First-principles data

Calculations on V2OH2F2 in C2/c (+1.2% shear strain between [010] and [001]) with PBEsol yield a net magnetization of 0.57 μB/atom.